{"compound": "MgZnSe2", "space_group": "P-4m2, #115", "system": "Ta_Mg center, chemically ordered alloy, elemental reservoirs (Δμi = 0 for all species)", "method": "hybrid DFT (HSE06)", "remark": "a hybrid suits this metal reservoir poorly; not checked against measurements", "energy of defect formation with the Fermi level at the gap centre [eV]": 3.16, "thermodynamically stable charge state at EF = E_VBM + Eg/2 [e]": 1, "formation energy (charge +3, Fermi level at VBM) [eV]": -0.13, "formation energy (charge +2, Fermi level at VBM) [eV]": 0.42, "formation energy (charge +1, Fermi level at VBM) [eV]": 1.69, "formation energy (charge 0, Fermi level at VBM) [eV]": 4.48}
{"compound": "GaAl3P4", "space_group": "P-43m, #215", "system": "S_P center, chemically ordered alloy, elemental reservoirs (Δμi = 0 for all species)", "method": "rev-vdW-DF2 with HSE06 band edges", "remark": "not checked against measurements", "energy of defect formation with the Fermi level at the gap centre [eV]": -0.59, "thermodynamically stable charge state at EF = E_VBM + Eg/2 [e]": 1}
{"compound": "inverse spinel zinc orthostannate", "space_group": "P4122, #91", "system": "W_Sn center, μi = μi(pure element) for every species", "method": "r²SCAN with HSE06 band edges", "remark": "not checked against measurements", "energy of defect formation with the Fermi level at the gap centre [eV]": -2.53, "thermodynamically stable charge state at EF = E_VBM + Eg/2 [e]": 2}
{"compound": "MgZnO2", "space_group": "Pmc21, #26", "system": "Mo_Zn center, chemically ordered alloy, elemental reservoirs (Δμi = 0 for all species)", "method": "rev-vdW-DF2 with HSE06 band edges", "remark": "an unsure finite-size correction; not checked against measurements", "energy of defect formation with the Fermi level at the gap centre [eV]": 0.44, "thermodynamically stable charge state at EF = E_VBM + Eg/2 [e]": 2}